Simulation summary

We ran r2SCAN+rVV10 on AsI3 (R-3) and found that its density is 5.01 g/cm³, its energy above competing phases is -77 meV/atom and its cohesive energy is 2.05 eV/atom. As measured, AsI3 (R-3) has a density of 4.73 g/cm³ (hexagonal, 298 K) and a cohesive energy of 1.76 eV per atom (heats of formation).
We ran r2SCAN meta-GGA on InGaAl2Sb4 (#121) and found that its density is 4.92 g/cm³, its energy above competing phases is 6 meV/atom and its cohesive energy is 3.08 eV/atom.